gas-phase reaction RuOF4 + HI → RuOF3I + HF / ωB97X-D3(BJ) / newly formed Ru–I bond distance in product 1 2.52 Å / Mayer bond order of the first product's new ruthenium–iodine bond 1.15 / Hirshfeld atomic charge of ruthenium in product 1 0.83 e / length of the new hydrogen–fluorine bond in the second reaction product 0.93 Å / MBO(H–F) for the new bond in the second product 0.97